{"compound": "trigonal Al₂AgAu₂Mg", "space_group": "P-3m1, #164", "system": "(10-10) facet, 15.5 Å film", "method": "DFT-r2SCAN", "avg. NN distance r_NN [Å]": 2.648, "film thickness measured between the outermost atomic centers [Å]": 14.15, "shortest interatomic distance [Å]": 2.519}
{"compound": "tetragonal Ga₂AgAsSe₂", "space_group": "I-4m2, #119", "system": "(100) facet, 6.0 Å film", "method": "DFT-r2SCAN", "avg. NN distance r_NN [Å]": 2.445, "film thickness measured between the outermost atomic centers [Å]": 4.683, "shortest interatomic distance [Å]": 2.344}